Calculated properties

## asymmetric coincidence-site-lattice GB in bcc Mo, Σ = 75, 52.2°, (3 -4 0)/(2 -11 10), with F interstitial, ML-potential energy ranking 67 of 129 (1 = lowest energy), solute loading 0.67 atoms per nm²
RPBE results
remark: not checked against measurements
segregation energy E_seg, referenced to the lowest-energy site in bulk Mo (negative means segregation is favorable): -0.81 eV